| formula | symmetry | method | remark | result |
|---|---|---|---|---|
| rhombohedral ScTi2VO6 | R3 | DFT-r2SCAN | - | maximum on-site magnetic moment 1.93 Bohr magnetons; magnetic polarization J 0.00 T; E(lowest non-FM order) − E(FM) -28 meV per magnetic atom |
| TlAcW2O8 | I-4 | DFT-r2SCAN | - | atomic volume 16.2 Å³ per atom |
| Sr2MgSe3 | Cmc21 | DFT-HSE06 | - | calculated min. direct gap 3.12 eV; calculated band gap including spin-orbit coupling 2.97 eV |
| (001)-oriented monoclinic La5Se2S5 surface | C2/m | DFT-r2SCAN | on the LaS side of (001), N next to La, H to S | kinetic barrier to dissociative adsorption of NH3 gas with the r2SCAN meta-GGA 0.31 eV; DFT-r2SCAN reaction barrier for NH3 dissociation from the adsorbed molecular precursor 1.30 eV; r²SCAN transition state energy for dissociative chemisorption of NH3 0.31 eV; DFT-r2SCAN energy of side-by-side NH3 dissociation products -0.04 eV |
| (001)-oriented monoclinic Th3As5S surface | C2/m | DFT-r2SCAN | - | ΔE_ads of undissociated H2O at the r²SCAN level -0.83 eV |
| CaMg3O4 | P63/mmc | DFT-r2SCAN | - | atomic volume 10.3 Å³ per atom |
| (021)-oriented orthorhombic Ti3BO surface | Pmn21 | DFT-r2SCAN | - | E_surf 2.35 J/m^2 |
| cubic Ca3PbSe3S | Pm-3m | r2SCAN+rVV10 | - | theoretical density 4.75 g/cm3; energy above the convex hull of competing phases 34 meV atom⁻¹; crystal binding energy relative to isolated atoms 4.54 eV atom⁻¹ |